Q: What does r²SCAN give for a C–vacancy defect pair (C_S–V_W) in 2H-S₂W (2H polytype, at the measured lattice, charge 0, C1 symmetry, atom: the defect's C, with 3 S and 2 W as neighbours)?
A: The single-atom (Einstein) wavenumber (stiffest axis, with all other atoms held) is 767 cm-1, the single-atom (Einstein) wavenumber (middle axis, with all other atoms held) is 708 cm-1 and the single-atom (Einstein) wavenumber (softest axis, with all other atoms held) is 475 cm-1.

Task: estimate the r²SCAN result for a C–vacancy defect pair (C_As–V_As) in zinc-blende AlAs in #216 (charge 0, Cs symmetry, atom: the defect's C, with 4 Al as neighbours) (remark: the defect has a further local mode, which wasn't calculated).
Answer: single-atom (Einstein) wavenumber (stiffest axis, with all other atoms held) 623 cm-1, single-atom (Einstein) wavenumber (middle axis, with all other atoms held) 561 cm-1 and single-atom (Einstein) wavenumber (softest axis, with all other atoms held) 533 cm-1

Q: What does r²SCAN give for a N–vacancy defect pair (N_O–V_O) in ferroelectric orthorhombic HfO₂ (charge +3, at a 3-fold site of O, C1 symmetry, atom: the defect's N, with 1 O and 3 Hf as neighbours)?
A: The single-atom (Einstein) wavenumber (stiffest axis, with all other atoms held) is 710 cm-1, the single-atom (Einstein) wavenumber (middle axis, with all other atoms held) is 509 cm-1 and the single-atom (Einstein) wavenumber (softest axis, with all other atoms held) is 358 cm-1.

Q: What does r²SCAN give for a B–B defect pair (B_C–B_Si) in beta-CSi (3C polytype, charge -1, C3v symmetry, atom: the defect's B nearest to C, with 3 C and 1 B as neighbours)?
A: The single-atom (Einstein) wavenumber (stiffest axis, with all other atoms held) is 642 cm-1, the single-atom (Einstein) wavenumber (middle axis, with all other atoms held) is 641 cm-1 and the single-atom (Einstein) wavenumber (softest axis, with all other atoms held) is 558 cm-1.

Task: estimate the r²SCAN result for an O–Si defect pair (O_As–Si_Ga) in ZB AsGa (charge 0, Cs symmetry, atom: the defect's Si, with 1 O and 3 As as neighbours).
Answer: single-atom (Einstein) wavenumber (stiffest axis, with all other atoms held) 566 cm-1, single-atom (Einstein) wavenumber (middle axis, with all other atoms held) 374 cm-1 and single-atom (Einstein) wavenumber (softest axis, with all other atoms held) 314 cm-1

Q: What does r²SCAN give for a Be–Si defect pair (Be_Ga–Si_Ga) in wurtzite GaN in #186 (charge 0, Cs symmetry, atom: the defect's Be, with 4 N as neighbours)?
A: The single-atom (Einstein) wavenumber (stiffest axis, with all other atoms held) is 588 cm-1, the single-atom (Einstein) wavenumber (middle axis, with all other atoms held) is 562 cm-1 and the single-atom (Einstein) wavenumber (softest axis, with all other atoms held) is 439 cm-1.

Task: estimate the RPBE at r²SCAN's lattice result for a N–O defect pair (N_C–O_C) in cubic diamond (C) (charge -1, Cs symmetry, atom: the defect's N, with 3 C as neighbours).
Answer: single-atom (Einstein) wavenumber (stiffest axis, with all other atoms held) 1017 cm-1

Q: What does HSE06 at r²SCAN's lattice give for interstitial Al (Alᵢ) in w-AlN (charge 0, Cs symmetry, atom: the defect's Al, with 3 N and 6 Al as neighbours)?
A: The single-atom (Einstein) wavenumber (stiffest axis, with all other atoms held, 72-site cell, one k-point) is 556 cm-1.